DFT results

HSEsol run on NbVN₂ in Pmm2, #25, 3 + 3 superlattice finished: computed energy gap = 0.0 eV
PBEsol run on AgCu₂PS₄ in Pmn2₁, #31, -1.6% biaxial strain in the (001) plane finished: lowest Γ-point phonon frequency excluding acoustic modes (imaginary reported as negative) = 40.89 1/cm, ⟨ε∞⟩ = 9.406, polarization-averaged long-wavelength refractive index = 3.067